First-principles data

When monoclinic BeHgS2Se2Zn2 (space group No. 3) is calculated with PBEsol+D3(BJ) (remark: doubtful: it includes the strain energy of another functional's geometry), the mixing energy relative to HgZn3S2Se2 and HgBe3S2Se2 in the Cmm2 structure is -3.970 meV atom⁻¹.
We ran DFT (LDA) on monoclinic KNa2O3PS (space group No. 8) and found that its electron effective mass is 0.41 m_e.
We ran DFT-HSE06 on monoclinic BiK3Se4 (space group No. 12) (keeping the Ag3BiSe4 lattice) (remark: without LO-TO splitting) and found that its highest Γ-point phonon frequency is 356 cm-1.
We ran DFT-r2SCAN on cubic CO3Ta4 (space group No. 221) and found that its average volume per atom is 11 Å³ per atom.